Calculated properties

When Rh(100) with adsorbed N<sub>2</sub>H<sub>4</sub> is calculated with detailed balance with unit sticking on RPBE//rev-vdW-DF2 (remark: the same calculation in rev-vdW-DF2 missed its lab check on binding energies), the log10 of the desorption rate constant in s⁻¹ (200 °C) is 9.9, the log10 of the desorption rate constant in s⁻¹ (300 °C) is 11.1 and the log10 of the desorption rate constant in s⁻¹ (400 °C) is 11.9.
When Al(CH3CH(CH2)CH3)2(dmap) adsorbed on Al-terminated NiAl(100) (dmap: 1-dimethylamino-2-propoxide) is calculated with detailed balance with unit sticking on r2SCAN+rVV10//rev-vdW-DF2 (remark: the same calculation in rev-vdW-DF2 missed its lab check on binding energies), the log10 of the desorption rate constant in s⁻¹ (200 °C) is -9.4, the log10 of the desorption rate constant in s⁻¹ (300 °C) is -4.3 and the log10 of the desorption rate constant in s⁻¹ (400 °C) is -0.8.
When AlH(CH3)I adsorbed on Al/Cu-terminated θ-CuAl2(101) is calculated with detailed balance with unit sticking on r2SCAN+rVV10//rev-vdW-DF2 (remark: the same calculation in rev-vdW-DF2 missed its lab check on binding energies), the log10 of the desorption rate constant in s⁻¹ (200 °C) is -2.5, the log10 of the desorption rate constant in s⁻¹ (300 °C) is 1.0 and the log10 of the desorption rate constant in s⁻¹ (400 °C) is 3.3.